Simulation summary

L12-ordered Fe$_3$Pt, +1.5% (111) biaxial strain / PBEsol (remark: without LO-TO splitting) / maximum zone-center phonon frequency (no LO-TO splitting): 285 cm^-1
MgCd$_3$S$_4$ [P$\bar{4}$3m] / PBEsol (remark: without LO-TO splitting) / maximum zone-center phonon frequency (no LO-TO splitting): 331 cm^-1
tungsten dioxide (WO$_2$) [Fm$\bar{3}$m], -0.5% (001) biaxial strain / PBEsol (remark: without LO-TO splitting) / maximum zone-center phonon frequency (no LO-TO splitting): 560 cm^-1
iridium(III) bromide (IrBr$_3$) [C2/m] / rVV10 (remark: without LO-TO splitting) / maximum zone-center phonon frequency (no LO-TO splitting): 208 cm^-1
Ti$_2$Pt$_2$NiCuAl$_2$ [P$\bar{4}$m2] / PBEsol (remark: without LO-TO splitting) / maximum zone-center phonon frequency (no LO-TO splitting): 334 cm^-1
MgCaTe$_2$ [P4/mmm] / PBEsol+D3(BJ) (remark: without LO-TO splitting) / maximum zone-center phonon frequency (no LO-TO splitting): 220 cm^-1
RbPCl3F [P1] / PBEsol (remark: without LO-TO splitting) / maximum zone-center phonon frequency (no LO-TO splitting): 765 cm^-1
Ge2SSeTe2 [P3m1, no. 156] / r2SCAN+rVV10 (remark: without LO-TO splitting) / maximum zone-center phonon frequency (no LO-TO splitting): 316 cm^-1
GaAl$_2$N$_2$P [Cm] / r2SCAN (remark: without LO-TO splitting) / maximum zone-center phonon frequency (no LO-TO splitting): 688 cm^-1
NbPtGa [F$\bar{4}$3m] / PBEsol (remark: without LO-TO splitting) / maximum zone-center phonon frequency (no LO-TO splitting): 215 cm^-1
epsilon-Ti2N [P42/mnm], -3% biaxial strain in the (110) plane, other dimensions held / r2SCAN (remark: without LO-TO splitting) / maximum zone-center phonon frequency (no LO-TO splitting): 728 cm^-1
TiGe [Immm] / PBEsol (remark: without LO-TO splitting) / maximum zone-center phonon frequency (no LO-TO splitting): 304 cm^-1